The F_O-V_O associate in Hf1 O4 Si1 (I4₁/amd) (charge -1, Cs symmetry, atom: the defect's F, with 2 Hf, 1 O and 1 Si as neighbours) was studied in r2SCAN meta-GGA, where its on-site force constant along the stiffest axis (all other atoms fixed) equals 14.3 eV/Å², its on-site force constant along the intermediate principal axis (all other atoms fixed) equals 8.44 eV/Å² and its on-site force constant along the softest direction (all other atoms fixed) equals 2.38 eV/Å².

Within r2SCAN meta-GGA, a P_Te center in Te1 Zn1 (F-43m) (charge -1, Td symmetry, atom: the defect's P, with 4 Zn as neighbours) is found to have an on-site force constant along the stiffest axis (all other atoms fixed) of 11.0 eV/Å², an on-site force constant along the intermediate principal axis (all other atoms fixed) of 11.0 eV/Å² and an on-site force constant along the softest direction (all other atoms fixed) of 11.0 eV/Å².

The Si_Al-Oᵢ associate in alpha-Al₂O₃ (R-3c) (charge +1, C1 symmetry, atom: the defect's O, with 1 O, 1 Si and 1 Al as neighbours) was studied in r2SCAN meta-GGA, where its on-site force constant along the stiffest axis (all other atoms fixed) equals 50.2 eV/Å², its on-site force constant along the intermediate principal axis (all other atoms fixed) equals 24.3 eV/Å² and its on-site force constant along the softest direction (all other atoms fixed) equals 6.24 eV/Å².

Within r2SCAN meta-GGA, the Si_Ga-Zn_Ga associate in zinc-blende GaAs (charge 0, Cs symmetry, atom: the defect's Si, with 4 As as neighbours) is found to have an on-site force constant along the stiffest axis (all other atoms fixed) of 12.7 eV/Å², an on-site force constant along the intermediate principal axis (all other atoms fixed) of 11.9 eV/Å² and an on-site force constant along the softest direction (all other atoms fixed) of 11.7 eV/Å².

The Be_Si-Oᵢ associate in 4H-SiC (P6₃mc) (4H polytype, charge -1, Cs symmetry, atom: the defect's O, with 1 C, 1 Si and 1 Be as neighbours) was studied in r2SCAN meta-GGA, where its on-site force constant along the stiffest axis (all other atoms fixed) equals 49.4 eV/Å², its on-site force constant along the intermediate principal axis (all other atoms fixed) equals 22.4 eV/Å² and its on-site force constant along the softest direction (all other atoms fixed) equals 6.04 eV/Å².

Within r2SCAN meta-GGA, the Ge_Si-Mg_Si associate in β-Si₃N₄ (charge -1, Cs symmetry, atom: the defect's Mg, with 4 N as neighbours) is found to have an on-site force constant along the stiffest axis (all other atoms fixed) of 23.7 eV/Å², an on-site force constant along the intermediate principal axis (all other atoms fixed) of 19.7 eV/Å² and an on-site force constant along the softest direction (all other atoms fixed) of 12.7 eV/Å².

Interstitial Li in wurtzite ZnO (P63mc) (charge +1, C3v symmetry, atom: the defect's Li, with 3 O and 6 Zn as neighbours) was studied in r2SCAN meta-GGA, where its on-site force constant along the stiffest axis (all other atoms fixed) equals 6.47 eV/Å², its on-site force constant along the intermediate principal axis (all other atoms fixed) equals 6.23 eV/Å² and its on-site force constant along the softest direction (all other atoms fixed) equals 4.07 eV/Å².

Within r2SCAN meta-GGA, the V_Ge-Hᵢ associate in α-quartz GeO₂ (P3₁21) (charge -3, C1 symmetry, atom: the defect's H, with 1 O as neighbours) is found to have an on-site force constant along the stiffest axis (all other atoms fixed) of 16.9 eV/Å², an on-site force constant along the intermediate principal axis (all other atoms fixed) of 6.04 eV/Å², an on-site force constant along the softest direction (all other atoms fixed) of 3.50 eV/Å² and a harmonic ZPE(H) − ZPE(D) of 77 meV.